Computed values

r2SCAN+rVV10 run on chalcopyrite BeSiAs2 (I-42d), (110) surface finished: electron affinity χ from a semilocal functional = 4.10 eV, semilocal ionisation potential IP = E_vac − EV = 5.37 eV
r2SCAN run on Sr3Pd2As3 (Cmcm) finished: mass per unit volume = 5.90 g/cm^3, energy relative to competing phases = 28 meV per atom, E_coh = 3.88 eV per atom, density of states at the Fermi energy = 0.27 per eV per atom
r2SCAN+rVV10 run on Zr3CBi(150) surface (#63) finished: specific surface energy = 1.67 J m⁻²
r2SCAN with spin-orbit coupling run on CdZn4Te4Se (#44) finished: VBM spin splitting (r2SCAN) = 0.000 meV, linear spin-splitting coefficient at the valence band maximum (r2SCAN) = 0.02 eV Å, r2SCAN Rashba fraction of the VBM spin texture = 0.00 %, CB-edge spin splitting Δc from r2SCAN = 0.000 meV, linear spin-splitting coefficient at the conduction band minimum (r2SCAN) = 0.04 eV Å
a search for surface states (r2SCAN) run on Ba8Zr3Sb4O24 (#164) finished: calculated total extent of surface states into the band gap = 0.26 eV, calculated band gap narrowing due to occupied surface states = 0.25 eV, calculated energy depth to which empty surface states extend into the bandgap = 0.01 eV
HSE06 run on strontium terbium selenide (SrTb2Se4) (#62) (remark: 4f levels left out) finished: calculated energy band gap = 2.19 eV
HSE06, as a correction to r2SCAN+rVV10 run on 6H-SiC (P63mc), (11-20) surface, atoms: as cut finished: IP_HSE06 = 6.23 eV, electron affinity (EA) from the HSE06 hybrid functional = 3.32 eV [measured: SiC (6H, P63mc): electron affinity = 3.7 eV (300 K); SiC (phase not stated): ionisation energy = 6.46 eV (p-type; sum of electron affinity and band gap)]
r2SCAN run on manganese cobalt silicide (Mn3Co4Si) (#166) finished: incompressibility = 221 GPa
PBEsol run on tantalum molybdenum nitride (TaMoN) (#129) finished: formation energy = -0.90 eV per atom
r2SCAN run on D022 TaNi3 (I4/mmm) finished: modulus of elasticity in shear = 105 GPa, Young's modulus = 274 GPa
r2SCAN+rVV10 run on zinc telluride (ZnTe), neutral Te vacancy, tellurium chemical potential at its upper limit finished: E_form = 3.55 eV
HSEsol run on strontium hafnium sulfide (Sr2HfS4) (#55) (remark: without LO-TO splitting) finished: highest-frequency Γ mode without LO–TO splitting = 342 cm-1
r2SCAN run on nickel iron sulfide (NiFeS4) (#14), (010) slab finished: specific surface energy = 0.77 J m⁻²
r2SCAN run on yttrium indium nitride (Y3InN2) (#194), neutral N vacancy, nitrogen chemical potential at its upper limit finished: E_form = 4.60 eV
r2SCAN run on manganese cobalt silicide (MnCoSi2) (#4) finished: mass per unit volume = 6.35 g/cm^3, energy relative to competing phases = 51 meV per atom, E_coh = 4.69 eV per atom, density of states at the Fermi energy = 0.30 per eV per atom
r2SCAN run on intermetallic Sc2Rh5Sn (#55) finished: mass per unit volume = 9.63 g/cm^3, energy relative to competing phases = -21 meV per atom, E_coh = 5.61 eV per atom, density of states at the Fermi energy = 0.71 per eV per atom